Task: estimate the DD-r2SCAN result for Cd on Ga's site next to a vacancy of Ga in wurtzite GaN (space group P63mc) (net spin 2 μB at charge -2 and 1 μB at charge -3) (remark: the pair isn't bound at some charges).
Answer: mass-weighted displacement ΔQ between charge states -2 and -3 1.71 amu^½ Å and maximum ionic displacement between the -2 and -3 charge states 0.10 Å

Task: estimate the HSE result for P on In's site near the interface of Al2O3 on In-terminated InP(001) (0.4 Å into the InP from interface 1, the upper cation-terminated (001) face of InP against Al2O3, at a site bonded to 3 O + 2 P) (remark: one site in one model; includes a wider rearrangement of the stack; a charge may be bound only by the small cell; this method missed its lab check; includes rebonding).
Answer: mass-weighted displacement ΔQ between charge states +2 and 0 23.1 amu^½ Å

Task: estimate the HSE result for interstitial O near the interface of SiO2 on Si0.75Ge0.25(001) strained to Si (3.7 Å into the amorphous SiO2 from interface 2, bonded to 1 O + 1 Si at charge 0, bonded to 2 Si at charge -2) (remark: one site in one model; the defect moves or rebonds away from this site; its depth differs with its charge; this method missed its lab check; includes rebonding).
Answer: mass-weighted displacement ΔQ between charge states -1 and -2 9.2 amu^½ Å

Q: What does HSE give for a nitrogen-on-boron antisite defect (N(B)) in h-BN (space group P6₃/mmc) (total magnetic moment 0 μB for q = +2 and 1 μB for q = +1)?
A: The mass-weighted displacement ΔQ between charge states +2 and +1 is 0.46 amu^½ Å and the maximum ionic displacement between the +2 and +1 charge states is 0.05 Å.

Task: estimate the r²SCAN result for a germanium–platinum defect pair (Ge(Si)–Pt(Si)) in diamond cubic Si (space group Fd3̄m) (total magnetic moment 1 μB for q = +1 and 0 μB for q = 0) (remark: the spin is unsure; the pair isn't bound at some charges).
Answer: mass-weighted displacement ΔQ between charge states +1 and 0 2.91 amu^½ Å and maximum ionic displacement between the +1 and 0 charge states 0.19 Å

Task: estimate the HISS result for a beryllium substitutional on silicon (Be(Si)) in 3C-SiC (space group F4̄3m) (total magnetic moment 1 μB for q = -1 and 0 μB for q = -2).
Answer: mass-weighted displacement ΔQ between charge states -1 and -2 1.32 amu^½ Å and maximum ionic displacement between the -1 and -2 charge states 0.29 Å

Task: estimate the HISS result for the nitrogen interstitial (Nᵢ) in zinc-blende GaAs (space group F4̄3m) (total magnetic moment 1 μB for q = 0 and 0 μB for q = -1).
Answer: mass-weighted displacement ΔQ between charge states 0 and -1 5.27 amu^½ Å and maximum ionic displacement between the 0 and -1 charge states 0.53 Å

Task: estimate the r²SCAN result for a nitrogen substitutional on oxygen (N(O)) in monoclinic ZrO₂ (space group P2₁/c) (on O bonded to 3 Zr at 2.09 Å on average, magnetization 0 μB per cell at charge +3 and 1 μB per cell at charge +2, not the lowest-energy form at charge +3) (remark: one charge is never the lowest (negative U); a lower electronic state was found).
Answer: mass-weighted displacement ΔQ between charge states +3 and +2 2.25 amu^½ Å and maximum ionic displacement between the +3 and +2 charge states 0.21 Å

Task: estimate the HSE result for N-on-O substitutional defect near the amorphous Al₂O₃/amorphous InGa₃Zn₂O₈ heterointerface (at a depth of 5.2 Å in amorphous Al₂O₃ from interface 1, 4-fold coordinated by Al) (remark: one site in one model; a metastable level; includes a wider rearrangement of the stack; not converged with the cell's size; this method missed its lab check; includes rebonding).
Answer: mass-weighted displacement ΔQ between charge states +5 and +4 16.8 amu^½ Å

Task: estimate the HSE result for a tungsten–hydrogen defect pair (W(Hf)–Hᵢ) in HfZrO₄ (space group Pc) (total magnetic moment 1 μB for q = 0 and 2 μB for q = -1, metastable configuration at q = -1).
Answer: mass-weighted displacement ΔQ between charge states 0 and -1 4.65 amu^½ Å and maximum ionic displacement between the 0 and -1 charge states 0.59 Å

Q: What does r²SCAN give for a phosphorus–vacancy defect pair (P(Ge)–V(Ge)) in zinc-blende SiGe (space group F4̄3m) (chemically ordered alloy, total spin moment of 0 μ_B in the +1 charge state and 1 μ_B in the 0 charge state, with the 0 state in a metastable geometry) (remark: the same atoms are lower as another defect)?
A: The mass-weighted displacement ΔQ between charge states +1 and 0 is 3.84 amu^½ Å and the maximum ionic displacement between the +1 and 0 charge states is 0.26 Å.

Q: What does HISS give for a cobalt substitutional on hafnium (Co(Hf)) in hafnon (HfSiO₄) (total magnetic moment 3 μB for q = -2 and 2 μB for q = -3)?
A: The mass-weighted displacement ΔQ between charge states -2 and -3 is 2.57 amu^½ Å and the maximum ionic displacement between the -2 and -3 charge states is 0.25 Å.

Task: estimate the r²SCAN result for C on O's site in alpha-Al2O3 (space group R-3c) (net spin 0 μB at charge +6 and 1 μB at charge +5, in a metastable form at charge +6) (remark: it has rearranged away from the named sites; one charge is never the lowest (negative U); the same atoms are lower as another defect; an unsure charge correction).
Answer: mass-weighted displacement ΔQ between charge states +6 and +5 2.01 amu^½ Å and maximum ionic displacement between the +6 and +5 charge states 0.31 Å

Task: estimate the r²SCAN result for Ca on Ga's site next to a vacancy of O in beta-Ga2O3 (space group C2/m) (on the Ga site with 6 O neighbours at a mean 2.00 Å and the O site with 3 Ga neighbours at a mean 1.87 Å, net spin 1 μB at charge 0 and 0 μB at charge -1, in a metastable form at charge 0) (remark: one charge is never the lowest (negative U)).
Answer: mass-weighted displacement ΔQ between charge states 0 and -1 3.58 amu^½ Å and maximum ionic displacement between the 0 and -1 charge states 0.27 Å

Task: estimate the HSE result for Si on Hf's site near the interface of amorphous HfO2 on amorphous In3GaZn2O8 (0.2 Å into the amorphous In3GaZn2O8 from interface 1, at a site bonded to 6 O) (remark: one site in one model; a metastable level; the glass itself may hold the carrier; involves a charge at which the stack's own anions bond to each other; not converged with the cell's size; this method missed its lab check; includes rebonding).
Answer: mass-weighted displacement ΔQ between charge states +2 and +1 10.7 amu^½ Å

Task: estimate the r²SCAN result for a tungsten monovacancy (V(W)) in tungstenite (WS₂) (space group P6₃/mmc) (total magnetic moment 1 μB for q = -1 and 2 μB for q = -2) (remark: the spin is unsure; an unsure charge correction).
Answer: mass-weighted displacement ΔQ between charge states -1 and -2 1.10 amu^½ Å and maximum ionic displacement between the -1 and -2 charge states 0.04 Å

Task: estimate the DD-r2SCAN result for a silicon–vacancy defect pair (Si(Al)–V(Al)) in wurtzite AlN (total magnetic moment 1 μB for q = -1 and 0 μB for q = -2, metastable configuration at q = -1).
Answer: mass-weighted displacement ΔQ between charge states -1 and -2 1.32 amu^½ Å and maximum ionic displacement between the -1 and -2 charge states 0.13 Å

Task: estimate the r²SCAN result for a cobalt substitutional on tin (Co(Sn)) in tetragonal rutile SnO₂ (total magnetic moment 1 μB for q = 0 and 2 μB for q = -1, metastable configuration at q = -1) (remark: a lower electronic state was found).
Answer: mass-weighted displacement ΔQ between charge states 0 and -1 1.39 amu^½ Å and maximum ionic displacement between the 0 and -1 charge states 0.11 Å

Task: estimate the r²SCAN result for Fe on La's site in hexagonal La2O3 (space group P-3m1) (net spin 5 μB at charge 0 and 4 μB at charge -1).
Answer: mass-weighted displacement ΔQ between charge states 0 and -1 5.06 amu^½ Å and maximum ionic displacement between the 0 and -1 charge states 0.81 Å

Task: estimate the HISS result for In on Zn's site next to a vacancy of Zn in wurtzite ZnO (space group P63mc) (net spin 1 μB at charge 0 and 0 μB at charge -1).
Answer: mass-weighted displacement ΔQ between charge states 0 and -1 2.63 amu^½ Å and maximum ionic displacement between the 0 and -1 charge states 0.18 Å

Task: estimate the DD-r2SCAN result for a carbon substitutional on nitrogen (C(N)) in sinoite (Si₂N₂O) (total magnetic moment 0 μB for q = +1 and 1 μB for q = 0).
Answer: mass-weighted displacement ΔQ between charge states +1 and 0 1.21 amu^½ Å and maximum ionic displacement between the +1 and 0 charge states 0.15 Å

Task: estimate the HISS result for a tellurium monovacancy (V(Te)) in zinc-blende CdTe (total magnetic moment 1 μB for q = +1 and 0 μB for q = 0) (remark: one charge is never the lowest (negative U)).
Answer: mass-weighted displacement ΔQ between charge states +1 and 0 18.63 amu^½ Å and maximum ionic displacement between the +1 and 0 charge states 1.43 Å

Task: estimate the HSE result for V_O near the a-ZrO₂/a-Al₂O₃ interface (at a depth of 5.2 Å in amorphous Al₂O₃ from interface 1, 3-fold coordinated by Al) (remark: one site in one model; a nearby site is lower; a lower state of another sort isn't counted; a lower structure may be missing; this method missed its lab check; includes rebonding).
Answer: mass-weighted displacement ΔQ between charge states +2 and 0 13.8 amu^½ Å

Task: estimate the HISS result for a nickel substitutional on germanium (Ni(Ge)) in argutite (GeO₂) (total magnetic moment 0 μB for q = 0 and 1 μB for q = -1).
Answer: mass-weighted displacement ΔQ between charge states 0 and -1 1.28 amu^½ Å and maximum ionic displacement between the 0 and -1 charge states 0.13 Å

Task: estimate the HISS result for P on Ga's site in zinc-blende GaP (space group F-43m) (net spin 0 μB at charge 0 and 1 μB at charge -1).
Answer: mass-weighted displacement ΔQ between charge states 0 and -1 2.01 amu^½ Å and maximum ionic displacement between the 0 and -1 charge states 0.20 Å

Q: What does HISS give for a germanium–germanium defect pair (Ge(Si)–Ge(Si)) in β-Si₃N₄ (total magnetic moment 0 μB for q = 0 and 1 μB for q = -1) (remark: one charge is never the lowest (negative U); the pair isn't bound at some charges)?
A: The mass-weighted displacement ΔQ between charge states 0 and -1 is 2.67 amu^½ Å and the maximum ionic displacement between the 0 and -1 charge states is 0.25 Å.

Q: What does HSE give for interstitial O near the interface of amorphous Al2O3 on amorphous In3GaZn2O8 (3.6 Å into the amorphous Al2O3 from interface 1, bonded to 1 Al + 1 In + 1 O at charge +1, bonded to 3 Al at charge -2) (remark: one site in one model; a metastable level; not converged with the cell's size; this method missed its lab check; includes rebonding)?
A: The mass-weighted displacement ΔQ between charge states 0 and -1 is 8.2 amu^½ Å.

Task: estimate the HSE result for the H interstitial near the interfaces of a ZrO₂/SiO₂/Si(001) gate stack (1.0 Å into the amorphous ZrO₂ from interface 3, the second SiO₂/ZrO₂ interface, bound to 1 oxygen atoms in charge +1, to 2 zirconium atoms in charge -1) (remark: one site in one model; one charge is only metastable; the H stays a proton, with its electrons on the stack's own atoms; this method missed its lab check; includes rebonding).
Answer: mass-weighted displacement ΔQ between charge states +1 and 0 6.1 amu^½ Å

Q: What does r²SCAN give for a lanthanum monovacancy (V(La)) in rhombohedral LaAlO₃ (space group R3̄c) (total magnetic moment 1 μB for q = -2 and 0 μB for q = -3) (remark: depends on the cell's size)?
A: The mass-weighted displacement ΔQ between charge states -2 and -3 is 0.44 amu^½ Å and the maximum ionic displacement between the -2 and -3 charge states is 0.02 Å.

Task: estimate the DD-r2SCAN result for a gallium–vacancy defect pair (Ga(In)–V(In)) in bixbyite In₂O₃ (on In bonded to 6 O at 2.19 Å on average and In bonded to 6 O at 2.19 Å on average, magnetization 3 μB per cell at charge +2 and 2 μB per cell at charge +1) (remark: the same atoms are lower as another defect).
Answer: mass-weighted displacement ΔQ between charge states +2 and +1 3.01 amu^½ Å and maximum ionic displacement between the +2 and +1 charge states 0.17 Å

Q: What does DD-r2SCAN give for a chromium substitutional on indium (Cr(In)) in zinc-blende InP (total magnetic moment 3 μB for q = 0 and 4 μB for q = -1)?
A: The mass-weighted displacement ΔQ between charge states 0 and -1 is 2.84 amu^½ Å and the maximum ionic displacement between the 0 and -1 charge states is 0.13 Å.

Q: What does HSE06+D3(BJ) give for an extra hydrogen atom in an interstitial position near the boundary between HfO₂ (amorphous) and MoS₂ (monolayer) (at a depth of 0.3 Å inside the single-layer MoS₂ measured from interface 1, with 1 O bond(s) in the +1 charge state and 1 Hf bond(s) in the -1 charge state) (remark: one site in one model; a metastable level; its depth differs with its charge; this method missed its lab check; includes rebonding)?
A: The mass-weighted displacement ΔQ between charge states 0 and -1 is 8.0 amu^½ Å.